Compound, Symmetry, System, Method, Remark, Result
isolated neutral O–Pb atom pair, -, "lowest-energy state found, zero impact parameter, as a function of c.m. collision energy", scalar-relativistic MP2, "not checked against measurements; lacks spin-orbit coupling, which matters here", closest-approach distance at 1 eV 1.480 Å; closest-approach distance at 3 eV 1.439 Å; closest-approach distance at 10 eV 1.339 Å; closest-approach distance at 30 eV 1.183 Å; closest-approach distance at 100 eV 0.950 Å
Al(C2H5)2(acac) adsorbed on Al-terminated θ-CuAl2(001), -, acac: acetylacetonate, detailed balance with unit sticking on rev-vdW-DF2, this method missed its lab check on binding energies, lg(k_des/s⁻¹) at T = 200 °C -0.8; lg(k_des/s⁻¹) at T = 300 °C 2.9; lg(k_des/s⁻¹) at T = 400 °C 5.5
clean Mo(110), -, "surface Mo atom (bonded to 10 Mo, and to Hf of the adsorbate; level with the adsorbate-free surface's top heavy atom) beside the adsorbed product of the step Hf(NMe2)4 → Hf(NMe2)3* + NMe2*, θ = 0.89 nm⁻²", r2SCAN on r2SCAN+rVV10 geometries, the product may have lower forms, ground-state QTAIM charge of Mo -0.27 e; Bader charge of Mo with the core hole (hole charge included) -0.73 e
an O vacancy near the interface of GeO2 on Ge(001), -, "0.6 Å into the amorphous GeO2 from interface 1, total charge +1, reaction: among the atoms of Ge-H-Ge, a step that breaks Ge-H and forms Ge-Ge and O-H", r2SCAN + harmonic transition-state theory, "one path at one site in one model; a more direct path may be much lower; may include a change elsewhere in the stack; more than one step, with one saddle converged; the products have a lower arrangement; only H's modes are counted; no tunnelling; not checked against measurements", "kinetic isotope effect on the reverse rate constant, kH/kD, at 125 °C 4.2; kinetic isotope effect on the reverse rate constant, kH/kD, at 400 °C 2.4"
ScF3(100) (5-fold-coordinated site), -, "reaction Sc(acac)2* + F* + Sn(acac)2(g) → Sc(acac)3* + SnF(acac)(g) at a top Sc atom (originally bonded to 5 F), surface area of 1.62 nm² per cell", HSE06-D3(BJ)//r2SCAN+rVV10, not checked against measurements; a state may be metastable; crowded by its periodic images; includes a rearrangement of the surface, ligand-uptake reaction energy 1.64 eV
the gas-phase ligand exchange Ru(C2H5)Cp(CO)2 + AlCl3 → RuCpCl(CO)2 + Al(C2H5)Cl2, -, -, transition-state theory with Eckart tunneling on r2SCAN-D4//ωB97X-D3(BJ), not checked against measurements, log10(k∞/cm³ molecule⁻¹ s⁻¹) at 100 °C -21.6; log10(k∞/cm³ molecule⁻¹ s⁻¹) at 200 °C -20.3; log10(k∞/cm³ molecule⁻¹ s⁻¹) at 300 °C -19.4; log10(k∞/cm³ molecule⁻¹ s⁻¹) at 400 °C -18.8
melt-quenched amorphous InGaZnO4 (quench rate 270 K/ps), -, "O atom (bonded to 1 In, 1 Ga and 2 Zn at 1.91 to 2.37 Å), pristine structure from quench run 4", DFT (r2SCAN), such values missed their lab check; a learned potential made the glass, ¹⁷O NMR quadrupolar coupling parameter C_Q 5.37 MHz; quadrupolar asymmetry 0.72
"gas-phase electron–Mo(O)H collision process yielding the MoO⁺ fragment ion, a neutral H atom and 2 free electrons", -, -, CCSD(T)//ωB97X-D3(BJ), not checked against measurements; some of this molecule's thresholds have a large triples correction; a ground state's spin is unsure, thermochemical onset at 0 K 10.38 eV
otherwise clean GaN(10-10) surface, -, "reaction Zn(C2H5)2(g) + NH2* → NH(ZnC2H5)* + C2H6(g) (exchange with a surface group; the two bonds swap partners) at a surface Ga atom, neighbouring N site occupied by H, cell area 1.32 nm²", RPBE//r2SCAN+rVV10, not checked against measurements; a barrierless path may exist; a higher saddle may lie on the way; the saddle covers only a later part of the step, activation energy from the start of the reaction path 1.45 eV; ΔE‡ measured from the infinitely separated reactants 0.06 eV; reverse activation energy from the adsorbed products 0.61 eV
methylated a-SiO2 (SiOCH model) with 2.8 Si-CH3 and 1.4 OH per nm², -, "tricarbonyl(cycloheptatriene)molybdenum adsorbed, A = 1.45 nm² per cell", r2SCAN+rVV10, one patch of a glass that a learned potential made; the slab may have a lower form, "shortest adsorbate–surface O–H distance (O of the adsorbate, H of the surface) 1.93 Å; total Bader charge of the adsorbed molecule 0.02 e"
clean W(110), -, "HfCl4 adsorbed on a full inhibitor layer of benzenethiol (bound by PhSH → C6H5* + S* + ½ H2; 2.0 per nm²), less one molecule per cell,, A = 1.48 nm² per cell", optB88-vdW//r2SCAN+rVV10, not checked against measurements, ΔE_ads for the molecularly adsorbed state (negative = stable) -2.38 eV
"o-ZrO2 (Pca2₁, polar)", -, "(001) film, εxx = εyy = 0%, lowest unconstrained switching pathway found, 32 f.u. switched", DFT (LDA), not checked against measurements, polarization reversal barrier 32.9 meV per formula unit
amorphous In-Ga-Zn oxide (In:Ga:Zn = 3:1:1), -, "In atom (neighbours O at 2.07, 2.12 and 2.15 Å; nearest metal Ga at 3.15 Å; 1.52 Å from the defect) with the most spin in its sphere at an O vacancy (charge +1; the missing O was bonded to 2 In and 1 Zn; nearest metals In at 1.5 Å, In at 2.5 Å, Zn at 2.7 Å, Ga at 3.2 Å and In at 3.5 Å)", LAK on r2SCAN geometries, a learned potential made the glass; this form is never the stable one in HSE06, Ns↑ − Ns↓ in the atom's PAW sphere 0.211 electrons; atomic p spin population (PAW sphere) 0.108 electrons; on-site d spin population (PAW sphere) -0.012 electrons
bare C54-phase TiSi2(001), -, "O atom (bonded to H and C, and to Ti of the surface) of intact adsorbed MeOH, θ = 0.64 nm⁻²", RPBE ΔSCF on r2SCAN+rVV10 geometries, "not checked against measurements; the thin slab distorts; the surface is metastable, as it has a lower form", "core-level O 1s binding-energy shift (relative to O bonded to H and C in gaseous MeOH, after adding the adsorbate-free surface's work function) -1.22 eV"
gas-phase oxidative addition Cu(hfac) + Si2H6 → Cu(SiH3)2(hfac), -, hfac: hexafluoroacetylacetonate, transition-state theory with Eckart tunneling on ωB97M-V//ωB97X-D3(BJ), "this method missed its lab check on rates; in ωB97M-V at 300 °C it's limited by collisions, so only an upper bound; overstated, as the saddle lies below the reactants; may be far slower at low pressure", log10(k∞/cm³ molecule⁻¹ s⁻¹) at 100 °C -9.5; log10(k∞/cm³ molecule⁻¹ s⁻¹) at 200 °C -9.5; log10(k∞/cm³ molecule⁻¹ s⁻¹) at 300 °C -9.4; log10(k∞/cm³ molecule⁻¹ s⁻¹) at 400 °C -9.5
vapor-phase conversion of W(CO)5 into WHCl(CO)5 via HCl oxidative addition, -, -, ωB97M-V//ωB97X-D3(BJ), -, Eckart transmission coefficient for the highest-energy transition state at 100 °C 1; Eckart transmission coefficient for the highest-energy transition state at 200 °C 1; Eckart transmission coefficient for the highest-energy transition state at 300 °C 1; Eckart transmission coefficient for the highest-energy transition state at 400 °C 1
O vacancy near the interface of amorphous Al2O3 on bixbyite In2O3(001), -, "2.4 Å into the bixbyite In2O3 from interface 1, at a site bonded to 4 In", DFT (r2SCAN), one site in one model; the same calculation in HSE06 missed its lab check, U_eff (q = +1) -0.19 eV
16-formula-unit anatase TiO2 cell containing 1 substitutional Ca_Ti and 2 interstitial H_i, -, "most stable arrangement identified, C2 cell fully relaxed at 0 GPa", DD-PBE0 on r2SCAN+rVV10 geometries, not checked against measurements, calculated electronic band gap 3.7 eV
(100) face of β-ZrF4, -, "top Zr atom (originally bonded to 6 F) carrying 3 Br (the surface has 3 F fewer), surface area of 1.54 nm² per cell", r2SCAN+rVV10, a state may be metastable, "Bader partial charge on the zirconium atom 2.58 e; sum of the Bader charges of the ligands -1.67 e; distance the Zr atom is displaced outwards 0.10 Å; shortest Zr-surface bond distance, d_min 2.09 Å; CN of Zr to the surface (remaining bonds, excluding ligands) 4"
the gas-phase dissociative ionization e⁻ + GaF2Cl → GaF2 + Cl⁺ + 2 e⁻, -, -, ωB97M-V//ωB97X-D3(BJ), not checked against measurements, thermochemical onset at 0 K 17.08 eV
(10-10)-oriented β-Si3N4 with 4.5 NH2 and 4.5 NH surface species per nm², -, "band of the symmetric N-H stretch of hydrogen-bonded NH2 bonded to Si (6 modes per cell), in-plane cell area of 1.3 nm²", rev-vdW-DF2, not checked against measurements, IR intensity per cell with the field normal to the surface 14 km/mol
AlN, P63mc, "inversion domain boundary of Holt's type on (10-10), after sliding sideways from the ideal structure", LDA on r2SCAN geometries, not checked against measurements, fault energy per unit area 5927 mJ/m²
isolated neutral Cs–Re atom pair, -, "lowest-energy electronic solution found, vs. two non-interacting atoms", scalar-relativistic CCSD(T), "not checked against measurements; lacks spin-orbit coupling, which matters here; less sure, as one determinant describes the pair poorly", pair potential V(r) at r = 2 Å 5.462 eV; pair potential V(r) at r = 2.2 Å 2.795 eV; pair potential V(r) at r = 2.8 Å 0.373 eV; pair potential V(r) at r = 3 Å 0.125 eV
carbon, "Fd-3m, No. 227", "Be on a lattice site (BeC), ground-state configuration in each charge state", DFT (r2SCAN), the spin is unsure, "acceptor ionization energy (0/-1) 0.72 eV; pressure coefficient of the energy separation from the VBM up to the (0/-1) level -1 meV/GPa; d(EC − ET)/dp, 0/-1 level 6 meV/GPa"
CO⁺ + CH3 + 2e⁻ channel in electron ionization of gas-phase CH3CO, -, parent molecule: acetyl radical, PBE0-D3(BJ)//ωB97X-D3(BJ), not checked against measurements, thermochemical onset at 0 K 14.75 eV
amorphous In-Ga-Zn oxide (In:Ga:Zn = 2:1:1), -, "In atom (bonded to 6 O; to 5 O without the defect; 2.75 Å from the defect) at interstitial H (charge +1; as a hydroxyl; nearest metals In at 2.6 Å, In at 2.8 Å, In at 2.8 Å, In at 3.0 Å and Ga at 3.1 Å)", DFT (r2SCAN), "such values missed their lab check, which had only other elements; a learned potential made the glass; the sign means little, as η is near 1", ¹¹⁵In NMR quadrupolar coupling parameter C_Q 308 MHz; quadrupolar asymmetry 0.96
Si(001)–SiO2 interface subjected to a biaxial compression of 1.5%, -, "interstitial H (charge +1; 0.5 Å into the amorphous SiO2 from the interface; nearest its centre are H at 0.0 Å, Si at 1.5 Å and O at 2.4 Å) in a stack", PBEsol on HSE06 geometries, atoms' shifts narrowly missed their lab check; one small model of the interface; includes a wider rearrangement of the stack, "defect-induced Si 2p BE shift in the initial-state approximation (one atom, 1.5 Å from the defect center) 0.66 eV; defect-induced O 1s BE shift in the initial-state approximation (one atom, 2.4 Å from the defect center) 0.71 eV; defect-induced O 1s BE shift in the initial-state approximation (one atom, 2.5 Å from the defect center) 0.58 eV; defect-induced O 1s BE shift in the initial-state approximation (one atom, 2.6 Å from the defect center) 2.44 eV; defect-induced O 1s BE shift in the initial-state approximation (one atom, 2.7 Å from the defect center) 0.43 eV; defect-induced O 1s BE shift in the initial-state approximation (one atom, 2.9 Å from the defect center) 0.43 eV"
clean Au(111), -, "ordered monolayer of the thiol C11H25NS (R-SH → RS* + ½ H2, R = 11-aminoundecyl), 3.92 × 10¹⁴ molecules/cm², 2 per cell", optB88-vdW on rev-vdW-DF2 geometries, not checked against measurements; without the metal adatoms that real thiolates bind; without the herringbone reconstruction, SAM formation energy per molecule vs the unfunctionalized surface and gas-phase precursor (negative if exothermic) -1.86 eV
"SrO-terminated tetragonal SrTiO3(001), hydroxylated with 3.3 two-Sr-bridging OH and 3.3 lattice OH per nm², with SiCl4 adsorbed", -, "coverage 0.83 per nm², reacted: split into SiCl3 (on O and Sr) and Cl (on Sr), 1 Si-Cl bond opened", rev-vdW-DF2//r2SCAN+rVV10, "not checked against measurements; the real surface's reconstruction is left out; the surface is metastable, as it has a lower form; other products may be lower", E_ads for reactive adsorption from the gas phase (negative if exothermic) -2.85 eV
(001)-oriented polar orthorhombic Hf0.5Zr0.5O2 (space group Pca2_1) between short-circuited titanium-terminated TiN(111) electrodes, -, "8 cation planes thick, ordered alloy, rock-salt TiN strained to fit the film, abrupt single-domain model, polarization counted from cubic fluorite, polarized from bottom to top, with one O moved from the film's outermost layer into the electrode at the bottom interface, one per 79 Å², neutral cell", LDA on r2SCAN+rVV10 geometries, not checked against measurements; an electrode reconstructed; the vacancy moved or changed its form; the defect is spread over several sites; an unfinished lab check has two electrodes in the wrong order; the film became distorted at an interface, "energy with that O displaced into the electrode, relative to leaving it in place 0.43 eV"
gas-phase dissociative ionization e⁻ + SeMe(NCO) → Se(NCO)⁺ + CH3 + 2 e⁻, -, -, CCSD(T)//ωB97X-D3(BJ), not checked against measurements, thermochemical onset at 0 K 11.69 eV
amorphous In-Ga mixed oxide with a molar In-to-Ga ratio of 1:2, -, "Ga atom (neighbours O at 1.83, 1.84 and 1.90 Å; H at 1.79 Å; nearest metal Ga at 2.97 Å; 1.79 Å from the defect) with the most spin in its sphere at an O vacancy holding two H (charge +1; as H2; the missing O was bonded to 4 Ga; nearest metals Ga at 1.9 Å, Ga at 2.2 Å, Ga at 2.3 Å, Ga at 2.3 Å and Ga at 3.3 Å)", HSE06 on r2SCAN geometries, a learned potential made the glass; this form is never the stable one in HSE06, Ns↑ − Ns↓ in the atom's PAW sphere 0.092 electrons; atomic p spin population (PAW sphere) 0.102 electrons; on-site d spin population (PAW sphere) 0.011 electrons